DFT results

Q: What does r2SCAN molecular dynamics give for the recoil ejection of SiF(NH2) from the surface of NH$_2$- and NH-bearing amorphous Si$_3$N$_4$ in reconstructed form, with HF added at 3.4 per nm² (kick along the outward normal to the group SiF(NH2) as a whole, which has 2 Si-N bonds to the surface and whose Si lies 2.02 Å below the highest atom, 1.16 nm² cell at 0 K, one trajectory after a recoil of 14.58 eV) (remark: a learned potential made the glass)?
A: The force pulling the SiF(NH2) back (at 8.08 fs) is 7.47 eV/Å, the force pulling the SiF(NH2) back (at 16.67 fs) is 8.25 eV/Å, the force pulling the SiF(NH2) back (at 29.27 fs) is 7.52 eV/Å, the force pulling the SiF(NH2) back (at 47.19 fs) is 3.33 eV/Å, the force pulling the SiF(NH2) back (at 81.17 fs) is 0.23 eV/Å and the force pulling the SiF(NH2) back (at 119.64 fs) is 0.05 eV/Å.